Crystal; System; Theory; Result
second transition state in the aqueous cleavage of the Si-N bond of Si(NHSiH3)(NH2)2-NH2 (a cluster model of silicon nitride) by F⁻; "3 further explicit waters, etchant at 1 mol/L, associative path; at this point: H transfer"; ωB97M-V/SMD//B3LYP-D4; "Si-N Wiberg bond order (bond to the leaving group) 0.53; partial charge on the central Si from IAO population analysis 1.75 e; IAO charge on the leaving N -0.89 e"
fifth intermediate in the aqueous cleavage of the Si-N bond of Si(NH2)2F-NHSiH3 (a cluster model of silicon nitride) by HF with acetic acid; "3 further explicit waters, etchant at 1 mol/L, its parts already together, associative path; at this point: adduct"; ωB97M-V/SMD//B3LYP-D4; "Si-N Wiberg bond order (bond to the leaving group) 0.45; partial charge on the central Si from IAO population analysis 1.85 e; IAO charge on the leaving N -0.95 e; Wiberg index of the Si–O bond just formed 0.63"
first transition state in the aqueous cleavage of the Si-N bond of Si(NH2)2F-NH2 (a cluster model of silicon nitride) by F⁻; "3 further explicit waters, etchant at 1 mol/L, associative path; at this point: Si-O forms"; ωB97M-V/SMD//B3LYP-D4; "Si-N Wiberg bond order (bond to the leaving group) 0.82; partial charge on the central Si from IAO population analysis 1.85 e; IAO charge on the leaving N -1.06 e; Wiberg bond index (WBI) for the incipient Si–O bond 0.10"
fifth intermediate in the aqueous cleavage of the Si-N bond of Si(NH2)2(OH)-NHSiH3 (a cluster model of silicon nitride) by H2F3⁻; "3 further explicit waters, etchant at 1 mol/L, associative path; at this point: adduct"; ωB97M-V/SMD//B3LYP-D4; "Si-N Wiberg bond order (bond to the leaving group) 0.41; partial charge on the central Si from IAO population analysis 1.83 e; IAO charge on the leaving N -0.95 e"
the first transition state in the aqueous cleavage of the Si-N bond of Si(NH2)3-NHSi(NH2)3 (a cluster model of silicon nitride) by HF2⁻; "3 further explicit waters, etchant at 1 mol/L, associative path; at this point: Si-F forms"; ωB97M-V/SMD//B3LYP-D4; "Si-N Wiberg bond order (bond to the leaving group) 0.73; partial charge on the central Si from IAO population analysis 1.73 e; IAO charge on the leaving N -1.19 e; Wiberg bond index (WBI) for the incipient Si–F bond 0.16"
SiF₃-NHSiH₃ in an aqueous medium; bond at the dash intact, prior to any attack; ωB97M-V/SMD//B3LYP-D4; "Si-N Wiberg bond order (bond to the leaving group) 0.86; partial charge on the central Si from IAO population analysis 2.09 e; IAO charge on the leaving N -1.22 e; highest occupied orbital eigenvalue εH -10.574 eV; LUMO eigenvalue (state may have diffuse character) 0.729 eV"
intermediate in the aqueous cleavage of the Si-N bond of Si(OH)2-NH in the ring Si(OH)2NH(SiH2NH)3 (a cluster model of silicon nitride) by H3PO4; "3 further explicit waters, etchant at 1 mol/L, associative path; at this point: adduct"; ωB97M-V/SMD//B3LYP-D4; "Si-N Wiberg bond order (bond to the leaving group) 0.41; partial charge on the central Si from IAO population analysis 1.79 e; IAO charge on the leaving N -0.94 e"
the first transition state in the aqueous cleavage of the Si-N bond of Si(OSiH3)2(OH)-NHSiH3 (a cluster model of silicon oxynitride) by water (helped by H3PO4); "3 further explicit waters, etchant at 1 mol/L, associative path; at this point: Si-O forms"; ωB97M-V/SMD//B3LYP-D4; "Si-N Wiberg bond order (bond to the leaving group) 0.51; partial charge on the central Si from IAO population analysis 1.88 e; IAO charge on the leaving N -0.95 e; Wiberg bond index (WBI) for the incipient Si–O bond 0.20"
third intermediate in the aqueous cleavage of the Si-N bond of SiF3-N(SiH3)2 (a cluster model of silicon nitride) by two HF; "3 further explicit waters, etchant at 1 mol/L, its parts already together, associative path; at this point: adduct"; ωB97M-V/SMD//B3LYP-D4; "Si-N Wiberg bond order (bond to the leaving group) 0.42; partial charge on the central Si from IAO population analysis 1.97 e; IAO charge on the leaving N -1.09 e; Wiberg index of the Si–O bond just formed 0.42"
fourth transition state in the aqueous cleavage of the Si-N bond of Si(NH2)3-NH2 (a cluster model of silicon nitride) by H3PO4; "3 further explicit waters, etchant at 1 mol/L, associative path; at this point: Si-N breaks"; ωB97M-V/SMD//B3LYP-D4; "Si-N Wiberg bond order (bond to the leaving group) 0.08; partial charge on the central Si from IAO population analysis 1.77 e; IAO charge on the leaving N -0.85 e"
second transition state in the aqueous cleavage of the Si-N bond of Si(OSiH3)2(NH2)-NHSiH3 (a cluster model of silicon oxynitride) by acid hydrolysis with H3O⁺; "3 further explicit waters, etchant at 1 mol/L, associative path; at this point: H transfer"; ωB97M-V/SMD//B3LYP-D4; "Si-N Wiberg bond order (bond to the leaving group) 0.77; partial charge on the central Si from IAO population analysis 1.81 e; IAO charge on the leaving N -1.16 e"
the second transition state in the aqueous cleavage of the Si-N bond of Si(NH2)3-NHCH3 (a cluster model of SiCN) by OH⁻; "3 further explicit waters, etchant at 1 mol/L, associative path; at this point: H transfer"; ωB97M-V/SMD//B3LYP-D4; "Si-N Wiberg bond order (bond to the leaving group) 0.51; partial charge on the central Si from IAO population analysis 1.69 e; IAO charge on the leaving N -0.76 e"
the second transition state in the aqueous cleavage of the Si-N bond of Si(NH2)2(OH)-N(SiH3)2 (a cluster model of silicon nitride) by water (helped by H3PO4); "3 further explicit waters, etchant at 1 mol/L, associative path; at this point: H transfer"; ωB97M-V/SMD//B3LYP-D4; "Si-N Wiberg bond order (bond to the leaving group) 0.72; partial charge on the central Si from IAO population analysis 1.77 e; IAO charge on the leaving N -1.33 e"
intermediate of the aqueous Si(CH₂SiH₃)(OH)₂-NHSiH₃ + OH⁻ reaction (Si–N cleavage, SiCN cluster model); "3 further explicit waters, etchant at 1 mol/L, associative path; at this point: adduct"; ωB97M-V/SMD//B3LYP-D4; "Si-N Wiberg bond order (bond to the leaving group) 0.70; partial charge on the central Si from IAO population analysis 1.72 e; IAO charge on the leaving N -1.16 e"
the third intermediate in the aqueous cleavage of the Si-N bond of Si(NH2)2F-NHSiH3 (a cluster model of silicon nitride) by F⁻; "2 further explicit waters, etchant at 1 mol/L, associative path; at this point: adduct"; ωB97M-V/SMD//B3LYP-D4; "Si-N Wiberg bond order (bond to the leaving group) 0.61; partial charge on the central Si from IAO population analysis 1.82 e; IAO charge on the leaving N -1.20 e; Wiberg index of the Si–O bond just formed 0.57"
third intermediate in the aqueous cleavage of the Si-N bond of SiF3-NHSiH3 (a cluster model of silicon nitride) by F⁻ with NH4⁺; "3 further explicit waters, etchant at 1 mol/L, its parts already together, associative path; at this point: adduct"; ωB97M-V/SMD//B3LYP-D4; "Si-N Wiberg bond order (bond to the leaving group) 0.42; partial charge on the central Si from IAO population analysis 1.98 e; IAO charge on the leaving N -0.94 e; Wiberg index of the Si–O bond just formed 0.44"
transition state 1 of the Si(OH)₃-NHSiF₃ + HF₂⁻ reaction in water (Si-N cleavage, silicon nitride cluster model); "3 further explicit waters, etchant at 1 mol/L, associative path; at this point: Si-F forms and H transfer"; ωB97M-V/SMD//B3LYP-D4; "Si-N Wiberg bond order (bond to the leaving group) 0.68; partial charge on the central Si from IAO population analysis 1.92 e; IAO charge on the leaving N -1.24 e; Wiberg bond index (WBI) for the incipient Si–F bond 0.08"
first intermediate in the aqueous cleavage of the Si-N bond of Si(OH)2-NH in the ring Si(OH)2NH(SiH2NH)3 (a cluster model of silicon nitride) by acid hydrolysis with H3O⁺; "3 further explicit waters, etchant at 1 mol/L, associative path; at this point: adduct"; ωB97M-V/SMD//B3LYP-D4; "Si-N Wiberg bond order (bond to the leaving group) 0.45; partial charge on the central Si from IAO population analysis 1.81 e; IAO charge on the leaving N -0.94 e"
fourth intermediate in the aqueous cleavage of the Si-N bond of Si(NH2)2F-NHSiH3 (a cluster model of silicon nitride) by water (helped by HF); "3 further explicit waters, etchant at 1 mol/L, associative path; at this point: adduct"; ωB97M-V/SMD//B3LYP-D4; "Si-N Wiberg bond order (bond to the leaving group) 0.67; partial charge on the central Si from IAO population analysis 1.81 e; IAO charge on the leaving N -1.20 e"
seventh transition state in the aqueous cleavage of the Si-N bond of Si(OSiH3)(NH2)2-NHSiH3 (a cluster model of silicon oxynitride) by water (helped by H3PO4); "3 further explicit waters, etchant at 1 mol/L, associative path; at this point: H transfer"; ωB97M-V/SMD//B3LYP-D4; "Si-N Wiberg bond order (bond to the leaving group) 0.46; partial charge on the central Si from IAO population analysis 1.80 e; IAO charge on the leaving N -0.94 e"
Si(NHSiH₃)(NH₂)₂-NH₂ in an aqueous medium; bond at the dash intact, prior to any attack; ωB97M-V/SMD//B3LYP-D4; "Si-N Wiberg bond order (bond to the leaving group) 0.81; partial charge on the central Si from IAO population analysis 1.74 e; IAO charge on the leaving N -1.05 e; highest occupied orbital eigenvalue εH -9.282 eV; LUMO eigenvalue (state may have diffuse character) 0.824 eV"
the second transition state in the aqueous cleavage of the Si-N bond of SiH(NH2)2-NHSiH3 (a cluster model of hydrogen-rich nitride or polysilazane) by OH⁻; "3 further explicit waters, etchant at 1 mol/L, associative path; at this point: H transfer"; ωB97M-V/SMD//B3LYP-D4; "Si-N Wiberg bond order (bond to the leaving group) 0.44; partial charge on the central Si from IAO population analysis 1.48 e; IAO charge on the leaving N -1.04 e"
Si(OH)₃-NHSi(OH)₃ in an aqueous medium; bond at the dash intact, prior to any attack; ωB97M-V/SMD//B3LYP-D4; "Si-N Wiberg bond order (bond to the leaving group) 0.77; partial charge on the central Si from IAO population analysis 1.92 e; IAO charge on the leaving N -1.23 e; highest occupied orbital eigenvalue εH -10.229 eV; LUMO eigenvalue (state may have diffuse character) 0.480 eV"
fifth intermediate in the aqueous cleavage of the Si-N bond of Si(NH2)2F-NHSiH3 (a cluster model of silicon nitride) by water (helped by NH4⁺); "3 further explicit waters, etchant at 1 mol/L, associative path; at this point: adduct"; ωB97M-V/SMD//B3LYP-D4; "Si-N Wiberg bond order (bond to the leaving group) 0.61; partial charge on the central Si from IAO population analysis 1.80 e; IAO charge on the leaving N -1.17 e"
third transition state in the aqueous cleavage of the Si-N bond of Si(NHSiH3)2(OH)-NHSiH3 (a cluster model of silicon nitride) by OH⁻ with N(CH3)4⁺; "3 further explicit waters, etchant at 1 mol/L, its parts already together, associative path; at this point: Si-N breaks"; ωB97M-V/SMD//B3LYP-D4; "Si-N Wiberg bond order (bond to the leaving group) 0.17; partial charge on the central Si from IAO population analysis 1.79 e; IAO charge on the leaving N -0.99 e"
first intermediate in the cleavage of the Si–N bond of the SiCN cluster model Si(CH₃)(NH₂)₂-NHSiH₃ by H₃PO₄ in aqueous solution; "3 further explicit waters, etchant at 1 mol/L, associative path; at this point: adduct"; ωB97M-V/SMD//B3LYP-D4; "Si-N Wiberg bond order (bond to the leaving group) 0.78; partial charge on the central Si from IAO population analysis 1.65 e; IAO charge on the leaving N -1.17 e; Wiberg index of the Si–O bond just formed 0.46"
the first intermediate in the aqueous cleavage of the Si-N bond of Si(NHSiH3)2(NH2)-NH2 (a cluster model of silicon nitride) by HF with H3O⁺; "3 further explicit waters, etchant at 1 mol/L, its parts already together, associative path; at this point: adduct"; ωB97M-V/SMD//B3LYP-D4; "Si-N Wiberg bond order (bond to the leaving group) 0.43; partial charge on the central Si from IAO population analysis 1.76 e; IAO charge on the leaving N -0.77 e; Wiberg index of the Si–F bond just formed 0.44"
second transition state in the aqueous cleavage of the Si-N bond of Si(CH3)2(NH2)-NHSiH3 (a cluster model of SiCN) by acid hydrolysis with H3O⁺; "3 further explicit waters, etchant at 1 mol/L, associative path; at this point: H transfer"; ωB97M-V/SMD//B3LYP-D4; "Si-N Wiberg bond order (bond to the leaving group) 0.67; partial charge on the central Si from IAO population analysis 1.58 e; IAO charge on the leaving N -1.07 e"
second intermediate in the aqueous cleavage of the Si-N bond of SiF3-N(SiH3)2 (a cluster model of silicon nitride) by water (helped by F⁻); "3 further explicit waters, etchant at 1 mol/L, associative path; at this point: adduct"; ωB97M-V/SMD//B3LYP-D4; "Si-N Wiberg bond order (bond to the leaving group) 0.62; partial charge on the central Si from IAO population analysis 1.93 e; IAO charge on the leaving N -1.32 e; Wiberg index of the Si–O bond just formed 0.37"
the second transition state in the aqueous cleavage of the Si-N bond of Si(OSiH3)2(OH)-NHSiH3 (a cluster model of silicon oxynitride) by HF; "3 further explicit waters, etchant at 1 mol/L, associative path; at this point: H transfer"; ωB97M-V/SMD//B3LYP-D4; "Si-N Wiberg bond order (bond to the leaving group) 0.62; partial charge on the central Si from IAO population analysis 1.87 e; IAO charge on the leaving N -1.08 e"
second intermediate in the aqueous cleavage of the Si-N bond of SiF2-NH in the ring SiF2NH(SiH2NH)2 (a cluster model of silicon nitride) by F⁻; "3 further explicit waters, etchant at 1 mol/L, associative path; at this point: adduct"; ωB97M-V/SMD//B3LYP-D4; "Si-N Wiberg bond order (bond to the leaving group) 0.38; partial charge on the central Si from IAO population analysis 1.91 e; IAO charge on the leaving N -0.96 e; Wiberg index of the Si–O bond just formed 0.76"
fourth intermediate in the aqueous cleavage of the Si-N bond of Si(NH2)2F-NHSiH3 (a cluster model of silicon nitride) by HF; "2 further explicit waters, etchant at 1 mol/L, associative path; at this point: adduct"; ωB97M-V/SMD//B3LYP-D4; "Si-N Wiberg bond order (bond to the leaving group) 0.42; partial charge on the central Si from IAO population analysis 1.84 e; IAO charge on the leaving N -0.92 e; Wiberg index of the Si–O bond just formed 0.61"